DFT results

Ta2RuCo (space group P4/mmm, #123), pressure: 12 GPa by PBEsol → computed bandgap 0.00 eV
HfSn4Se7Te3 (space group P3m1, #156) by r2SCAN+rVV10 → average DOS within approximately ±0.4 eV of the Fermi level 0.201 states/eV per atom
WIr2Ga (space group P4/mmm) by r2SCAN-L → atomic volume 14.6 Å^3/atom
Ba2TiGeO6 (space group P4/mmm, #123), same cell size and shape as Ba2ZrGeO6 by GW (G₀W₀@HSE06) → computed bandgap 3.37 eV